First-principles data

LAK on r²SCAN geometries predicts that an O atom (bonded to 2 In and 1 Ga; 3.68 Å from the defect) at interstitial H (charge +1; as a hydroxyl; nearest metals Zn at 2.4 Å, In at 2.7 Å, In at 2.9 Å, Zn at 2.9 Å and In at 2.9 Å) in amorphous InGaZnO4 (remark: such values missed their lab check; a learned potential made the glass; includes a lasting rearrangement of the glass) has a ¹⁷O C_Q of 4.55 MHz.